First-principles data

LaInO3 (P21/m), neutral O vacancy (site 1 of 3), 30-atom cell by DFT-HSE06 → theoretical widest gap near the Fermi level 2.635 eV, theoretical gap between filled and empty levels 2.635 eV
In5AlP3As3 (P1), neutral P interstitial, 24-atom cell by TM (remark: doubtful) → net spin moment of the cell 0.333 μB, largest spin moment on one atom 0.058 μB
Ti2Si (I4/mcm) by DFT-r2SCAN → volume 15.4 Å³/atom
ZrCuGe (P4/nmm), Pt substituting for Cu, 1 in 8 by DFT-r2SCAN → density of states within about 0.4 eV of the Fermi level 0.378 states/eV per atom